{"compound": "Si–hfac bond cleavage on Ru(0001) (SiOC(CF3)(CHC(CF3)(O))* → hfac* + Si*)", "system": "hfac: hexafluoroacetylacetonate", "method": "rev-vdW-DF2", "remark": "this method missed its lab check", "forward activation barrier from the adsorbed reactant [eV]": 0.47}
{"compound": "the reaction CHCHCHCC* → CHCHCH* + C2* on Ni-terminated δ-Ni2Si(100) (axes b < a < c)", "method": "r2SCAN+rVV10//rev-vdW-DF2", "remark": "the same calculation in rev-vdW-DF2 missed its lab check", "forward activation barrier from the adsorbed reactant [eV]": 1.47}